Crystal, Space group, System, Theory, Result
NbMoSe4, -, sheet, PW91, DOS within ~0.2 eV of E_F 0.665 states/eV per atom
FePtNi2, P2/m, -, PBE, DOS within ~0.2 eV of E_F 1.024 states/eV per atom; mean carrier speed at the Fermi energy 2.881 10⁵ m/s; spin polarisation of the electronic states near the Fermi level -63.76 %; highest spin moment of any atom 2.811 μ_B
SrPbNb2O6, P4/mmm, +3% biaxial strain in the (001) plane, LAK, DOS within ~0.2 eV of E_F 0.330 states/eV per atom
NaAlSi, "P4/nmm, #129", "+1.5% uniaxial strain along [001], other dimensions held", PBEsol, DOS within ~0.2 eV of E_F 0.144 states/eV per atom
Pd2Ge, "P63/mmc, #194", at 2.5 GPa, PBE, DOS within ~0.2 eV of E_F 0.541 states/eV per atom
WPt, "Pmma, #51", -, LDA, DOS within ~0.2 eV of E_F 0.648 states/eV per atom; mean carrier speed at the Fermi energy 4.018 10⁵ m/s
BaMg4Si3, "P4/mmm, #123", -, PBE, DOS within ~0.2 eV of E_F 0.168 states/eV per atom
HfTaCSi, R3m, -, PBEsol, DOS within ~0.2 eV of E_F 0.564 states/eV per atom; mean carrier speed at the Fermi energy 4.406 10⁵ m/s
Pt2Si, I4/mmm, +1% biaxial strain in the (001) plane, revPBE, DOS within ~0.2 eV of E_F 0.301 states/eV per atom; mean carrier speed at the Fermi energy 9.002 10⁵ m/s; elastic strain energy 2.829 meV/atom; average in-plane stress (tensile positive) 2.449 GPa
Sr2RhO2S2, "Imm2, #44", "+1.5% uniaxial strain along [001], other dimensions held", PBE, DOS within ~0.2 eV of E_F 0.433 states/eV per atom; spin polarisation of the electronic states near the Fermi level -54.73 %; highest spin moment of any atom 0.386 μ_B; elastic strain energy 1.752 meV/atom; tension-positive uniaxial stress 2.098 GPa
WC-type NbN, "P-6m2, #187", "+2.4% biaxial strain in the (10-10) plane, other dimensions held", PBEsol, DOS within ~0.2 eV of E_F 0.100 states/eV per atom; average in-plane stress (tensile positive) 18.21 GPa
CuGe2SnO5, "P3m1, #156", +1.5% uniaxial strain along [1-100], rev-vdW-DF2, DOS within ~0.2 eV of E_F 0.264 states/eV per atom; elastic strain energy 1.168 meV/atom; tension-positive uniaxial stress 1.658 GPa